gallium(III) antimonide (F-43m), Si_Ga at the Sb core of the 90° Shockley partial dislocation, Burgers vector 1/6⟨112⟩, line along ⟨110⟩, glide plane (111), core structure: glide set, with the double-period reconstruction, one defect per 17.3 Å of line by DFT-r2SCAN → distance from Si to its nearest atom (in the bulk, charge +1) 2.63 Å, Löwdin charge of Si (in the bulk, charge +1) 0.02 e
GaP (F-43m), Si on Ga's site at the Ga core of the 90° Shockley partial, Burgers vector 1/6⟨112⟩, line along ⟨110⟩, glide plane (111), core structure: glide set, with the double-period reconstruction, one defect per 15.4 Å of line by DFT-r2SCAN → distance from Si to its nearest atom (at the core, charge +1) 2.26 Å, Löwdin charge of Si (at the core, charge +1) 0.32 e, distance of its best site from the core's centre (charge +1) 1.0 Å, excess Voronoi volume of its best site in the clean core (charge +1) 1.6 %